{"compound": "WMoSe₄", "space_group": "Pmma, orthorhombic", "system": "2D form, layer number N = 1", "method": "SevenNet-0+D3(BJ) (machine-learned potential)", "cleavage energy [J/m²]": 0.55}
{"compound": "As2Se3", "space_group": "R-3m", "system": "sheet, 1 layer", "method": "PBE+D3", "cleavage energy [J/m²]": 0.34}
{"compound": "SnBiSbS₄", "space_group": "R3m, rhombohedral", "system": "2D form, 2L", "method": "rev-vdW-DF2", "remark": "doubtful: it includes the strain energy of another functional's geometry", "cleavage energy [J/m²]": 0.30}
{"compound": "TaSnS4", "space_group": "P2/m", "system": "sheet, 2 layers", "method": "r²SCAN+D3(BJ)-ATM", "cleavage energy [J/m²]": 0.28}